First-principles data

1. t-HfO₂ (101) slab in vacuum (P42/nmc, 6 cation layers), indexed on a 3.6 × 3.6 × 5.2 Å cell, with 2 H2O taken up on each face, doped with 2 N for O and 1 O vacancy per 45 Å² cell, dopants in the middle layers: r2SCAN on r2SCAN+rVV10 geometries (remark: not checked against measurements) solution energy (taking up NH3 and giving off H2O) 2.565 eV per N
2. reaction Ru(dmpd)2* → Ru(dmpd)* + dmpd* on Ru(0001) precovered with 7.5 NH per nm², 1.59 nm² cell, dmpd: 2,4-dimethylpentadienyl: harmonic transition-state theory on optB88-vdW//rev-vdW-DF2 (remark: the same calculation in rev-vdW-DF2 missed its lab check on clean surfaces' barriers; the layer has a lower arrangement that the search missed; the saddle has no imaginary mode on a rigid slab; the saddle is mainly another motion than the bond's breaking; may be too fast, as any rise to the separated fragments isn't counted) log10 of the forward rate constant in s⁻¹ (200 °C) -6.6, log10 of the forward rate constant in s⁻¹ (300 °C) -3.3, log10 of the forward rate constant in s⁻¹ (400 °C) -1.0, log10 of the reaction probability per collision from the gas (300 °C, if the layer doesn't block it) -16.8
3. single In atom adsorbed on TiN(111) with a monolayer of NH in the positions the next N layer would occupy: RPBE (remark: the same calculation in r2SCAN+rVV10 missed its lab check on metal adatoms; an idealized termination) adsorption energy from the free atom (negative if bound) -1.171 eV
4. a-In-Ga-O (cation ratio In:Ga = 3:1), O atom (neighbours In at 2.17 Å (which has 5 O), In at 2.19 Å (5 O), In at 2.26 Å (4 O), In at 2.32 Å (5 O); 2.41 Å from the defect) at an O vacancy (charge 0; the missing O was bonded to 3 In; nearest metals In at 1.6 Å, In at 1.8 Å, In at 2.3 Å, Ga at 3.6 Å and In at 3.8 Å), broadening = 1 eV, energy calibrated to expt. ZnO peak: LAK with a full core hole on r2SCAN geometries (remark: not checked against measurements; a learned potential made the glass) peak cross-section of the O K-edge absorption (1st of 5 peaks) 1.17 Mb, peak cross-section of the O K-edge absorption (2nd of 5 peaks) 0.73 Mb, peak cross-section of the O K-edge absorption (3rd of 5 peaks) 0.59 Mb, peak cross-section of the O K-edge absorption (4th of 5 peaks) 0.38 Mb, peak cross-section of the O K-edge absorption (5th of 5 peaks) 0.38 Mb
5. gas-phase reaction of SiH₃N(CH₃)₂ with H₂O₂ giving SiH₂(N(CH₃)₂)(OOH) and H₂: r2SCAN-D4//ωB97X-D3(BJ) (remark: the same calculation in ωB97M-V missed its lab check on activation energies) activation enthalpy at 298 K (from separated reactants, singlet path) 105.2 kJ/mol
6. β-Si3N4(0001) with 6.0 NH2 and 6.0 NH per nm², reaction N-H* + SiMe2(OMe)2 → N-SiMe2(OMe)* + MeOH (first ligand exchange), 1.50 nm² cell: HSE06-D3(BJ)//r2SCAN+rVV10 (remark: not checked against measurements) adsorption energy before reaction (negative if bound) -0.62 eV, reaction energy (from the separated reactants to the separated products) -0.05 eV, reaction energy (from the separated reactants to the adsorbed products, before desorption) -0.47 eV, desorption energy of the gaseous product 0.41 eV
7. SiI₂OCH₃* decomposition to CH₃O* and SiI₂* over the Si-terminated (210) facet of HfSi (lattice parameters ordered b < c < a): RPBE//rev-vdW-DF2 (remark: not checked against measurements) reaction energy (each species adsorbed separately) -0.25 eV
8. zincblende GeSi, Co(Si) defect: HSE06 (remark: unreliable, as a larger cell changes the relaxation energy greatly; this method missed its lab check on levels) relaxation energy (electron capture at charge 0) 0.13 eV